Relaxed structures from a DFT study of interstitial H in amorphous Sn-Zn oxide (Sn:Zn = 1:1)

They can include metastable forms and reference structures, such as a clean host or a free molecule. Learned potentials proposed many of the starting structures, and made any amorphous part.

A periodic cell (HO93Sn31Zn31, charge -1), relaxed in r2SCAN:
156
Lattice="12.4206 0 0 0 12.4206 0 0 0 12.4206" pbc="T T T"
O 6.203 0.938 0
O 3.19 2.088 0.127
Zn 6.572 11.303 0.097
O 1.01 4.072 0.213
O 5.198 6.897 0.189
Zn 12.088 9.76 0.253
O 11.208 11.524 0.32
Sn 2.627 5.259 0.374
Zn 11.677 6.612 0.363
Zn 8.985 8.529 0.387
O 8.504 10.872 0.388
O 3.041 9.123 0.628
Zn 2.773 11.161 0.572
Sn 5.227 4.879 1.03
O 11.296 2.292 1.185
Sn 12.278 0.486 1.273
O 8.403 5.359 1.481
O 7.324 8.298 1.528
O 11.522 5.143 1.562
O 8.24 1.228 1.701
Zn 9.428 2.703 1.748
O 10.072 7.468 1.73
O 1.248 11.469 1.713
O 1.914 6.618 1.751
Zn 6.373 1.527 2.024
O 6.466 11.211 2.028
O 3.799 0.185 2.112
Sn 0.292 3.619 2.097
O 5.062 2.971 2.165
O 11.926 9.328 2.153
Zn 8.561 11.759 2.232
O 1.162 1.758 2.287
Sn 3.18 2.091 2.28
O 2.5 4.056 2.314
Sn 2.803 8.349 2.418
Sn 9.981 5.601 2.7
Zn 7.225 6.709 2.678
O 5.832 5.42 2.811
Zn 7.079 9.47 3.056
O 11.473 12.286 3.071
O 9.816 3.676 3.343
O 9.075 9.871 3.343
Sn 0.332 10.718 3.347
Sn 10.611 8.482 3.407
O 3.879 9.941 3.353
Sn 5.028 11.615 3.363
Zn 2.606 5.565 3.537
O 3.758 7.128 3.633
O 11.316 6.654 3.936
O 1.559 9.069 3.873
O 5.702 1.018 3.963
Zn 5.621 3.865 3.966
O 0.304 4.075 3.982
O 8.539 5.96 4.19
O 8.734 12.336 4.311
O 2.835 2.167 4.446
O 6.806 7.916 4.397
O 6.399 10.68 4.529
Zn 10.506 0.603 4.628
O 7.228 3.035 4.607
O 11.407 9.844 4.71
O 1.437 11.627 4.768
Zn 1.131 1.126 4.917
Zn 4.963 7.663 4.949
Zn 7.373 1.115 5.106
Sn 8.815 4.095 5.087
Sn 2.835 10.146 5.191
Sn 9.179 10.492 5.296
Zn 4.367 1.35 5.425
O 11.763 1.739 5.361
O 1.968 5.52 5.352
Sn 12.314 5.487 5.366
O 4.403 4.128 5.498
O 9.491 8.313 5.535
O 4.132 11.743 5.465
O 10.611 4.577 5.864
Sn 7.8 7.184 6.002
Sn 2.345 3.637 6.101
O 4.449 9.201 6.132
Zn 12.371 9.106 6.189
O 10.373 11.739 6.303
Sn 5.83 10.825 6.453
O 9.102 2.644 6.579
O 5.749 6.74 6.582
O 12.183 7.139 6.584
O 7.773 10.188 6.636
O 8.135 5.286 6.707
O 1.745 9.451 6.699
O 6.581 0.328 6.814
O 1.699 1.762 6.784
O 0.438 4.035 6.872
Sn 11.207 2.802 6.959
Sn 5.041 4.969 7.246
O 4.272 1.599 7.361
Zn 10.369 7.813 7.382
O 6.368 3.526 7.655
O 3.213 4.236 7.839
O 11.264 9.559 7.809
Zn 1.129 7.325 7.95
O 3.044 6.996 8.013
O 8.303 7.877 7.96
Zn 4.43 8.301 7.964
Sn 11.376 11.577 8.025
Sn 2.636 0.68 8.133
O 10.944 1.16 8.244
Sn 8.364 3.814 8.172
O 5.83 9.825 8.331
Sn 6.015 1.571 8.392
O 3.543 11.336 8.385
O 0.96 11.887 8.438
O 10.378 3.957 8.549
Zn 7.913 9.789 8.542
Zn 1.993 10.083 8.529
Zn 9.22 0.723 9.145
O 7.882 2.045 9.077
O 4.998 5.624 9.217
O 10.641 6.928 9.154
O 0.879 5.781 9.263
Sn 2.918 5.565 9.431
O 0.96 8.676 9.427
O 8.769 11.211 9.465
Zn 8.645 6.931 9.608
O 5.643 0.096 9.742
O 7.984 4.972 9.802
Sn 11.513 5.111 9.757
O 3.581 9.103 9.898
O 2.635 1.346 10.012
O 5.254 2.61 10.032
Zn 11.496 8.613 10.016
Sn 4.829 10.671 9.97
O 11.379 11.278 9.991
Zn 5.979 4.377 10.274
O 12.202 3.254 10.385
Zn 0.669 11.949 10.585
O 2.862 4.157 10.836
O 9.573 0.843 11.126
Sn 1.577 2.655 11.222
O 2.822 6.699 11.243
Sn 2.053 8.591 11.216
O 6.206 9.9 11.235
Sn 4.537 1.2 11.264
Sn 9.791 11.213 11.294
O 10.255 9.213 11.438
Zn 10.845 2.362 11.509
O 10.533 5.549 11.457
O 8.095 7.126 11.462
O 1.358 10.465 11.567
O 3.999 11.697 11.595
O 0.504 1.045 11.798
Sn 8.53 5.126 11.917
O 0.228 7.961 11.939
Zn 7.991 1.586 12.03
H 4.451 6.939 11.983
O 6.585 4.359 12.104
O 9.122 3.209 12.169
Zn 6.453 8.243 12.153

A periodic cell (HO93Sn31Zn31, charge -1), relaxed in HSE06:
156
Lattice="12.4206 0 0 0 12.4206 0 0 0 12.4206" pbc="T T T"
O 3.201 2.103 0.124
Zn 6.568 11.308 0.099
O 1.024 4.084 0.215
O 5.171 6.917 0.215
Zn 12.082 9.761 0.249
O 11.237 11.55 0.286
Sn 2.636 5.263 0.368
Zn 11.678 6.589 0.354
Zn 8.999 8.473 0.384
O 8.502 10.952 0.387
Zn 2.752 11.146 0.541
O 3.016 9.116 0.623
Sn 5.22 4.893 1.036
O 11.303 2.289 1.192
Sn 12.292 0.493 1.272
O 8.437 5.382 1.477
O 7.34 8.3 1.518
O 11.524 5.134 1.564
O 8.212 1.266 1.715
O 1.945 6.626 1.739
O 10.096 7.463 1.744
O 1.258 11.482 1.708
Zn 9.43 2.717 1.751
Zn 6.333 1.528 2.013
O 6.46 11.209 2.038
O 3.823 0.222 2.139
Sn 0.303 3.621 2.086
O 11.937 9.335 2.143
O 5.047 2.992 2.167
Zn 8.527 11.796 2.242
O 1.171 1.773 2.26
Sn 3.178 2.108 2.281
O 2.495 4.06 2.312
Sn 2.825 8.351 2.412
Sn 10 5.602 2.712
Zn 7.247 6.707 2.684
O 5.844 5.423 2.8
Zn 7.092 9.468 3.055
O 11.5 12.278 3.059
O 9.801 3.692 3.346
O 3.885 9.957 3.346
Sn 0.35 10.714 3.332
Sn 10.636 8.486 3.399
O 9.088 9.838 3.368
Sn 5.034 11.623 3.372
Zn 2.605 5.581 3.527
O 3.765 7.144 3.634
O 1.584 9.077 3.847
O 11.312 6.661 3.946
O 5.705 1.017 3.975
Zn 5.631 3.873 3.971
O 0.269 4.088 3.954
O 8.556 5.96 4.199
O 8.739 12.312 4.309
O 6.829 7.915 4.409
O 2.825 2.176 4.45
O 6.389 10.677 4.531
Zn 10.529 0.557 4.628
O 7.236 3.048 4.626
O 11.438 9.826 4.686
O 1.452 11.614 4.747
Zn 1.142 1.108 4.943
Zn 4.984 7.658 4.959
Zn 7.378 1.113 5.104
Sn 8.822 4.102 5.089
Sn 2.848 10.145 5.176
O 1.958 5.486 5.334
Sn 9.17 10.468 5.301
Zn 4.356 1.346 5.436
O 11.767 1.714 5.373
Sn 12.316 5.47 5.363
O 4.403 4.104 5.513
O 4.136 11.733 5.47
O 9.489 8.318 5.567
O 10.623 4.559 5.852
Sn 7.812 7.168 6.006
Sn 2.352 3.628 6.102
O 4.453 9.202 6.131
Zn 12.396 9.082 6.168
O 10.379 11.698 6.287
Sn 5.832 10.831 6.447
O 5.779 6.678 6.54
O 9.11 2.654 6.571
O 12.192 7.119 6.575
O 7.767 10.213 6.639
O 8.176 5.284 6.715
O 1.765 9.466 6.681
O 6.561 0.33 6.813
O 1.732 1.757 6.789
O 0.439 4.007 6.846
Sn 11.201 2.794 6.941
Sn 5.041 4.955 7.247
O 4.273 1.587 7.381
Zn 10.377 7.843 7.398
O 6.371 3.531 7.667
O 3.206 4.25 7.827
O 11.306 9.575 7.778
O 3.028 6.994 8.031
Zn 1.108 7.298 7.968
O 8.287 7.877 7.96
Zn 4.348 8.364 7.986
Sn 11.38 11.577 8.006
Sn 2.635 0.69 8.159
O 10.924 1.145 8.205
Sn 8.371 3.8 8.162
O 5.802 9.869 8.326
Sn 6.013 1.569 8.395
O 3.498 11.342 8.427
O 0.941 11.913 8.441
O 10.386 3.947 8.537
Zn 7.883 9.798 8.544
Zn 1.932 10.107 8.519
O 7.883 2.032 9.04
Zn 9.218 0.707 9.152
O 4.986 5.606 9.206
O 10.648 6.917 9.157
O 0.872 5.751 9.27
Sn 2.917 5.558 9.428
O 0.958 8.667 9.429
O 8.74 11.202 9.502
Zn 8.639 6.895 9.585
O 5.617 0.105 9.74
O 7.999 4.945 9.799
Sn 11.508 5.088 9.751
O 3.583 9.108 9.908
O 2.643 1.387 10.012
O 5.275 2.603 10.041
Sn 4.809 10.688 9.976
O 11.339 11.303 9.967
Zn 11.509 8.532 10.088
Zn 5.99 4.374 10.265
O 12.202 3.255 10.409
Zn 0.613 11.945 10.608
O 2.852 4.167 10.837
O 9.572 0.852 11.127
Sn 1.582 2.663 11.232
O 2.814 6.696 11.238
Sn 2.052 8.582 11.204
O 6.167 9.907 11.245
Sn 4.532 1.21 11.263
Sn 9.786 11.223 11.3
O 10.527 5.538 11.438
Zn 10.836 2.369 11.527
O 8.097 7.112 11.451
O 10.26 9.231 11.472
O 1.343 10.444 11.548
O 3.978 11.718 11.583
O 0.534 1.052 11.811
Sn 8.529 5.127 11.921
O 0.221 7.942 11.914
H 4.435 6.951 12.002
Zn 7.998 1.571 12.056
O 6.576 4.41 12.108
O 9.109 3.22 12.18
Zn 6.444 8.24 12.155
O 6.187 0.941 12.416
